Simulation summary

A vacancy of O next to a vacancy of Zr in HfZrO4 (Pc) (on the O site with 1 Hf + 2 Zr neighbours at a mean 2.11 Å, net spin 1 μB at charge -1 and 0 μB at charge -2) was studied in HISS + one-dimensional multiphonon theory with HSE06 coupling (remark: one charge is never the lowest (negative U); the host also self-traps holes; from an extrapolated curve; near or past the s-wave limit, so it only shows fast capture; such values missed their lab check badly, and real capture can be far faster), where its direct multiphonon capture cross-section at 300 K (hole capture at charge -2) equals 6.4e-14 cm². Within HSE06 + one-dimensional multiphonon theory, a defect pair of Ge replacing Ga and the Ga vacancy in hexagonal GaN (net spin 3 μB at charge +1 and 2 μB at charge 0) (remark: the spin is unsure; from an extrapolated curve; such values missed their lab check badly, and real capture can be far faster) is found to have a direct multiphonon capture cross-section at 300 K (hole capture at charge 0) of 1.2e-15 cm², a direct multiphonon capture cross-section at 150 K (hole capture at charge 0) of 1.1e-15 cm², a direct multiphonon capture cross-section at 450 K (hole capture at charge 0) of 1.3e-15 cm², a direct multiphonon capture coefficient at 300 K (hole capture at charge 0) of 1.2e-08 cm³/s and an activation energy of the capture cross-section near 300 K (hole capture at charge 0) of 0.01 eV. Within DD-r2SCAN + one-dimensional multiphonon theory with HSE06 coupling, Na on Zn's site next to a vacancy of O in wurtzite ZnO (P63mc) (net spin 1 μB at charge 0 and 0 μB at charge -1) (remark: one charge is never the lowest (negative U); near or past the s-wave limit, so it only shows fast capture; such values missed their lab check badly, and real capture can be far faster) is found to have a direct multiphonon capture cross-section at 300 K (electron capture at charge 0) of 2e-13 cm². The N interstitial in bixbyite In2O3 (net spin 2 μB at charge +1 and 1 μB at charge 0) was studied in HSE06 + one-dimensional multiphonon theory (remark: other routes probably dominate; such values missed their lab check badly, and real capture can be far faster), where its direct multiphonon capture cross-section at 300 K (electron capture at charge +1) equals 6.2e-19 cm², its direct multiphonon capture cross-section at 150 K (electron capture at charge +1) equals 9e-20 cm², its direct multiphonon capture cross-section at 450 K (electron capture at charge +1) equals 1.5e-18 cm², its direct multiphonon capture coefficient at 300 K (electron capture at charge +1) equals 1.6e-11 cm³/s and its activation energy of the capture cross-section near 300 K (electron capture at charge +1) equals 0.07 eV. Within r2SCAN + one-dimensional multiphonon theory with HSE06 coupling, Ir replacing Zr in monoclinic ZrO2 (P2_1/c) (net spin 1 μB at charge 0 and 0 μB at charge -1) (remark: the host also self-traps holes; from an extrapolated curve; other routes probably dominate; such values missed their lab check badly, and real capture can be far faster) is found to have a direct multiphonon capture cross-section at 300 K (hole capture at charge -1) of 7.5e-20 cm². Os replacing Ti in tetragonal SrTiO3 (net spin 3 μB at charge +1 and 2 μB at charge 0) was studied in DD-r2SCAN + one-dimensional multiphonon theory with HSE06 coupling (remark: the carrier changes its orbital on the way; depends on the cell's size; may include a distortion of the host itself; other routes probably dominate; such values missed their lab check badly, and real capture can be far faster), where its direct multiphonon capture cross-section at 300 K (hole capture at charge 0) equals 2e-24 cm². Within DD-r2SCAN + one-dimensional multiphonon theory with HSE06 coupling, a defect pair of Ca replacing Al and the Al vacancy in 2H-AlN (net spin 0 μB at charge 0 and 1 μB at charge -1) (remark: a lower electronic state was found; other routes probably dominate; such values missed their lab check badly, and real capture can be far faster) is found to have a direct multiphonon capture cross-section at 300 K (hole capture at charge -1) of 7.3e-20 cm². A defect pair of Mg replacing Si and Ti replacing Si in 4H-SiC (on the quasi-cubic site of Si and the quasi-cubic site of Si, net spin 2 μB at charge 0 and 1 μB at charge -1) was studied in HISS + one-dimensional multiphonon theory with HSE06 coupling (remark: the spin is unsure; from an extrapolated curve; near or past the s-wave limit, so it only shows fast capture; depends on where the coupling is taken; such values missed their lab check badly, and real capture can be far faster), where its direct multiphonon capture cross-section at 300 K (hole capture at charge -1) equals 2e-14 cm². Within HSE06 + one-dimensional multiphonon theory, N on S's site in zinc-blende ZnS (F-43m) (net spin 1 μB at charge +2 and 0 μB at charge +1) (remark: it has rearranged away from the named sites; such values missed their lab check badly, and real capture can be far faster) is found to have a direct multiphonon capture cross-section at 300 K (hole capture at charge +1) of 2.7e-21 cm², a direct multiphonon capture cross-section at 450 K (hole capture at charge +1) of 9.2e-20 cm², a direct multiphonon capture coefficient at 300 K (hole capture at charge +1) of 3.1e-14 cm³/s and an activation energy of the capture cross-section near 300 K (hole capture at charge +1) of 0.27 eV. Within HISS + one-dimensional multiphonon theory with HSE06 coupling, C on O's site next to interstitial H in α-Al2O3 (R-3c) (net spin 1 μB at charge 0 and 0 μB at charge -1) (remark: from an extrapolated curve; other routes probably dominate; depends on where the coupling is taken; such values missed their lab check badly, and real capture can be far faster) is found to have a direct multiphonon capture cross-section at 300 K (hole capture at charge -1) of 1.3e-23 cm². Rh replacing Ga in monoclinic Ga2O3 (on the Ga site with 6 O neighbours at a mean 2.00 Å, net spin 2 μB at charge +2 and 1 μB at charge +1) was studied in HISS + one-dimensional multiphonon theory with HSE06 coupling (remark: the host also self-traps holes; the repulsion is overstated; such values missed their lab check badly, and real capture can be far faster), where its direct multiphonon capture cross-section at 300 K (hole capture at charge +1) equals 1.6e-21 cm². Pt replacing Ga in zinc-blende GaP (net spin 1 μB at charge 0 and 0 μB at charge -1) was studied in r2SCAN + one-dimensional multiphonon theory with HSE06 coupling (remark: the spin is unsure; a lower electronic state was found; from an extrapolated curve; other routes probably dominate; such values missed their lab check badly, and real capture can be far faster), where its direct multiphonon capture cross-section at 300 K (hole capture at charge -1) equals 1e-18 cm². Within HSE06 + one-dimensional multiphonon theory, a defect pair of Y replacing Hf and the O vacancy in monoclinic HfO2 (P2_1/c) (on the O site with 3 Hf neighbours at a mean 2.08 Å, net spin 0 μB at charge +1 and 1 μB at charge 0, in a metastable form at charge 0) (remark: from an extrapolated curve; near or past the s-wave limit, so it only shows fast capture; such values missed their lab check badly, and real capture can be far faster) is found to have a direct multiphonon capture cross-section at 300 K (electron capture at charge +1) of 2e-14 cm², a direct multiphonon capture cross-section at 150 K (electron capture at charge +1) of 2.7e-14 cm², a direct multiphonon capture cross-section at 450 K (electron capture at charge +1) of 1.8e-14 cm², a direct multiphonon capture coefficient at 300 K (electron capture at charge +1) of 1.9e-07 cm³/s and an activation energy of the capture cross-section near 300 K (electron capture at charge +1) of -0.01 eV. Within HISS + one-dimensional multiphonon theory with HSE06 coupling, Ni replacing Ti in anatase TiO2 (I4_1/amd) (net spin 2 μB at charge +2 and 1 μB at charge +1) (remark: the same atoms are lower as another defect; from an extrapolated curve; other routes probably dominate; such values missed their lab check badly, and real capture can be far faster) is found to have a direct multiphonon capture cross-section at 300 K (electron capture at charge +2) of 2e-24 cm². Ru replacing Cd in zinc-blende CdTe (net spin 0 μB at charge +2 and 1 μB at charge +1) was studied in DD-r2SCAN + one-dimensional multiphonon theory with HSE06 coupling (remark: such values missed their lab check badly, and real capture can be far faster), where its direct multiphonon capture cross-section at 300 K (hole capture at charge +1) equals 6.8e-16 cm². Within HISS + one-dimensional multiphonon theory with HSE06 coupling, a defect pair of F replacing O and the F interstitial in InGaZnO4 (P2/m) (with its cations ordered, on the O site with 2 Ga + 2 Zn neighbours at a mean 1.99 Å, net spin 2 μB at charge +2 and 1 μB at charge +1, in a metastable form at charge +1) (remark: from an extrapolated curve; other routes probably dominate; such values missed their lab check badly, and real capture can be far faster) is found to have a direct multiphonon capture cross-section at 300 K (electron capture at charge +2) of 6.9e-24 cm². Within r2SCAN + one-dimensional multiphonon theory with HSE06 coupling, a defect pair of C replacing N and the N vacancy in β-Si3N4 (on the N site with 3 Si neighbours at a mean 1.73 Å and the N site with 3 Si neighbours at a mean 1.74 Å, net spin 1 μB at charge -1 and 0 μB at charge -2, in a metastable form at charge -2) (remark: the pair isn't bound at some charges; depends on where the coupling is taken; such values missed their lab check badly, and real capture can be far faster) is found to have a direct multiphonon capture cross-section at 300 K (electron capture at charge -1) of 1.1e-18 cm². P replacing Si in zircon-type ZrSiO4 (net spin 1 μB at charge -2 and 0 μB at charge -3, in a metastable form at charge -2) was studied in r2SCAN + one-dimensional multiphonon theory with HSE06 coupling (remark: it has rearranged away from the named sites; one charge is never the lowest (negative U); the repulsion is overstated; such values missed their lab check badly, and real capture can be far faster), where its direct multiphonon capture cross-section at 300 K (electron capture at charge -2) equals 1.2e-22 cm². A vacancy of Ge next to interstitial O in zinc-blende SiGe (F-43m) (an ordered alloy, net spin 1 μB at charge -1 and 0 μB at charge -2) was studied in r2SCAN + one-dimensional multiphonon theory with HSE06 coupling (remark: the same atoms are lower as another defect; such values missed their lab check badly, and real capture can be far faster), where its direct multiphonon capture cross-section at 300 K (electron capture at charge -1) equals 1.7e-16 cm². N replacing O in A-La2O3 (net spin 0 μB at charge +7 and 1 μB at charge +6, in a metastable form at charge +6) was studied in DD-r2SCAN + one-dimensional multiphonon theory with HSE06 coupling (remark: it has rearranged away from the named sites; one charge is never the lowest (negative U); an unsure charge correction; from an extrapolated curve; other routes probably dominate; such values missed their lab check badly, and real capture can be far faster), where its direct multiphonon capture cross-section at 300 K (electron capture at charge +7) equals 2.7e-16 cm². Within HSE06 + one-dimensional multiphonon theory, N on the B site in cubic BN (net spin 1 μB at charge +1 and 0 μB at charge 0) (remark: from an extrapolated curve; other routes probably dominate; depends on where the coupling is taken; such values missed their lab check badly, and real capture can be far faster) is found to have a direct multiphonon capture cross-section at 300 K (electron capture at charge +1) of 4.9e-21 cm², a direct multiphonon capture cross-section at 150 K (electron capture at charge +1) of 8e-21 cm², a direct multiphonon capture cross-section at 450 K (electron capture at charge +1) of 5.6e-21 cm², a direct multiphonon capture coefficient at 300 K (electron capture at charge +1) of 8.9e-14 cm³/s and an activation energy of the capture cross-section near 300 K (electron capture at charge +1) of -0.01 eV. N replacing O in rutile GeO2 (net spin 0 μB at charge +5 and 1 μB at charge +4, in a metastable form at charge +4) was studied in HSE06 + one-dimensional multiphonon theory (remark: it has rearranged away from the named sites; the same atoms are lower as another defect; an unsure charge correction; from an extrapolated curve; near or past the s-wave limit, so it only shows fast capture; such values missed their lab check badly, and real capture can be far faster), where its direct multiphonon capture cross-section at 300 K (electron capture at charge +5) equals 1.4e-11 cm², its direct multiphonon capture cross-section at 150 K (electron capture at charge +5) equals 2.6e-11 cm², its direct multiphonon capture cross-section at 450 K (electron capture at charge +5) equals 9.3e-12 cm², its direct multiphonon capture coefficient at 300 K (electron capture at charge +5) equals 0.00031 cm³/s and its activation energy of the capture cross-section near 300 K (electron capture at charge +5) equals -0.02 eV. Within DD-r2SCAN + one-dimensional multiphonon theory with HSE06 coupling, Na on In's site in zinc-blende InP (F-43m) (net spin 1 μB at charge -1 and 0 μB at charge -2) (remark: from an extrapolated curve; near or past the s-wave limit, so it only shows fast capture; such values missed their lab check badly, and real capture can be far faster) is found to have a direct multiphonon capture cross-section at 300 K (hole capture at charge -2) of 2.6e-14 cm². S replacing O in tetragonal rutile SnO2 (net spin 1 μB at charge +5 and 0 μB at charge +4) was studied in HISS + one-dimensional multiphonon theory with HSE06 coupling (remark: one charge is never the lowest (negative U); the same atoms are lower as another defect; it has rearranged away from the named sites; an unsure charge correction; such values missed their lab check badly, and real capture can be far faster), where its direct multiphonon capture cross-section at 300 K (electron capture at charge +5) equals 6.8e-17 cm². A defect pair of Mg replacing Si and P replacing Si in α-quartz SiO2 (net spin 1 μB at charge +2 and 0 μB at charge +1) was studied in HISS + one-dimensional multiphonon theory with HSE06 coupling (remark: it has rearranged away from the named sites; the repulsion is overstated; such values missed their lab check badly, and real capture can be far faster), where its direct multiphonon capture cross-section at 300 K (hole capture at charge +1) equals 1.4e-24 cm². Ga on Si's site next to Ga on Si's site in diamond cubic Si (Fd-3m) (net spin 1 μB at charge -1 and 0 μB at charge -2) was studied in HSE06 + one-dimensional multiphonon theory (remark: the pair isn't bound at some charges; from an extrapolated curve; other routes probably dominate; such values missed their lab check badly, and real capture can be far faster), where its direct multiphonon capture cross-section at 300 K (hole capture at charge -2) equals 5.5e-21 cm², its direct multiphonon capture cross-section at 150 K (hole capture at charge -2) equals 1.9e-22 cm², its direct multiphonon capture cross-section at 450 K (hole capture at charge -2) equals 8.5e-20 cm², its direct multiphonon capture coefficient at 300 K (hole capture at charge -2) equals 8.5e-14 cm³/s and its activation energy of the capture cross-section near 300 K (hole capture at charge -2) equals 0.16 eV.